Calculated properties

Within PBE, a neutral Si vacancy (site 2 of 2) in alpha-Si3N4 (P31c) (28-atom cell) is found to have an average nearest-neighbor outward relaxation at the defect site of 0.134 Å and a largest displacement of a host atom of 0.297 Å.
Within PBE, a neutral Al vacancy defect (next to 1 As and 3 Sb) in Al₂Ga₂AsPSb₂ (Pm, monoclinic) (periodic cell with 32 atoms) is found to have an average nearest-neighbor outward relaxation at the defect site of -0.381 Å and a largest displacement of a host atom of 0.504 Å.